Calculated properties

Compound & Symmetry & Case & Theory & Result \\
\hline
NbTaSb2 & P21/m, no. 11 & - & r2SCAN+rVV10 & density 10.16 g/cm^3; energy relative to competing phases 74 meV atom⁻¹; cohesive energy (E_coh) 5.40 eV atom⁻¹; DOS(E_F) 0.36 per eV per atom \\
GaCa & Cmcm, no. 63 & NSP calculation & DFT-r2SCAN & density 3.54 g/cm^3; cohesive energy (E_coh) 3.00 eV atom⁻¹; DOS(E_F) 0.444 per eV per atom \\
Sc2SiSe5 & P-1, no. 2 & - & r2SCAN+rVV10 & density 4.43 g/cm^3; energy relative to competing phases 84 meV atom⁻¹; cohesive energy (E_coh) 4.68 eV atom⁻¹ \\
Ni4YPSe4 & P3, no. 143 & - & r2SCAN+rVV10 & density 5.88 g/cm^3; energy relative to competing phases 59 meV atom⁻¹; cohesive energy (E_coh) 4.65 eV atom⁻¹; DOS(E_F) 0.47 per eV per atom \\
Ba4Mo2TcO12 & R-3m & - & r2SCAN+U & density 6.50 g/cm^3; energy relative to competing phases 14 meV atom⁻¹ \\
Tl2Sb2SeS3 & P-1, no. 2 & - & vdW-DF-cx & density 6.44 g/cm^3; energy relative to competing phases 26 meV atom⁻¹ \\
K4BN2Cl & P21/c, no. 14 & - & DFT-r2SCAN & density 1.98 g/cm^3; energy relative to competing phases 40 meV atom⁻¹; cohesive energy (E_coh) 3.50 eV atom⁻¹ \\
SnInSiSb & P4/nmm, no. 129 & - & r2SCAN+rVV10 & density 5.89 g/cm^3; energy relative to competing phases 331 meV atom⁻¹; cohesive energy (E_coh) 3.20 eV atom⁻¹; DOS(E_F) 0.45 per eV per atom \\